Calculated properties

Crystal	Space group	System	Theory	Remark	Energy of formation [eV]
Mo15Se19	No. 176	neutral missing Mo atom (v_{Mo}), Wyckoff position 12i (0.18, 0.68, 0.13), Mo-rich limit	DFT-r2SCAN	-	2.10
Y3WB7	Cmcm	neutral W vacancy, W-rich	DFT-r2SCAN	-	4.14
Co2C	Pnnm	neutral Co vacancy, Co-rich	DFT-r2SCAN	-	1.17
Fe4CoGa2	No. 166	neutral missing Co atom (v_{Co}), cobalt-rich environment	DFT-r2SCAN	-	0.80
RbMo3Te3	P63/m	neutral Rb vacancy, Rb-rich	r2SCAN+rVV10	-	2.21
YScO3	No. 62	neutral missing Y atom (v_{Y}), yttrium-rich environment	DFT-r2SCAN	-	12.93
Ca2PdGe3	No. 191	neutral missing Pd atom (v_{Pd}), palladium-rich environment	DFT-r2SCAN	-	1.69
Al4TiO8	No. 12	neutral missing Ti atom (v_{Ti}), titanium-rich environment	DFT-r2SCAN	-	15.88
pentahydroborite (CaB2O(OH)6·2H2O)	-	neutral missing Ca atom (v_{Ca}), calcium-rich environment	r2SCAN+rVV10	-	10.78
Sc2Au2Sn	No. 127	neutral missing Sn atom (v_{Sn}), tin-rich environment	DFT-r2SCAN	Another defect let the crystal relax to a form that is 11 meV per atom lower, so the crystal is unstable at 0 K, and these numbers are for the undistorted form	2.12
Cd2GeSiAs4	No. 82	neutral missing Si atom (v_{Si}), silicon-rich environment	r2SCAN+rVV10	ends as As on Si's site beside a vacancy of As	1.98
Sn(SeO3)2	No. 14	neutral missing O atom (v_{O}), 4e site (0.08, 0.06, 0.74), under O-rich conditions	DFT-r2SCAN	-	2.63
MgNi6Ga5	No. 65	neutral missing Ga atom (v_{Ga}), 4j site at (0, 0.34, 0.5), Ga-rich conditions	DFT-r2SCAN	ends as Ni on Ga's site beside a vacancy of Ni	0.91
triclinic WO3	P-1	neutral O vacancy, site 2i at 0.28 0.49 0.99, O-rich	DFT-r2SCAN	-	3.83
Sc4PdAg3	P4/mmm	neutral Pd vacancy, Pd-rich	DFT-r2SCAN	-	2.40
Zn2AlO2N	Cmc21	neutral Al vacancy, Al-rich	DFT-r2SCAN	-	10.04
Mn6Ni16P7	Fm-3m	neutral Ni vacancy, site 32f at 0.12 0.12 0.12, Ni-rich	DFT-r2SCAN	-	0.83
α-SnSe	Pnma	neutral Sn vacancy, Sn-rich	r2SCAN+rVV10	-	1.87
MnSiN2	No. 33	neutral missing N atom (v_{N}), 4a site (0.05, 0.59, 0.34), N-rich conditions	DFT-r2SCAN	-	4.41
Cr2Al	No. 139	neutral missing Cr atom (v_{Cr}), chromium-rich environment	DFT-r2SCAN	-	1.66
LiBC	No. 194	neutral missing Li atom (v_{Li}), lithium-rich environment	DFT-r2SCAN	-	1.94
PrSbTe	No. 129	neutral missing Sb atom (v_{Sb}), antimony-rich environment	r2SCAN+rVV10	-	1.06
YZn12	No. 139	neutral missing Zn atom (v_{Zn}), 8f position, fractional coordinates 0.25, 0.25, 0.25, zinc-rich environment	DFT-r2SCAN	-	0.76
ordered Ga0.875Al0.125Sb	No. 216	neutral missing Ga atom (v_{Ga}), 4a site (0, 0, 0), Ga-rich conditions	r2SCAN+rVV10	-	2.17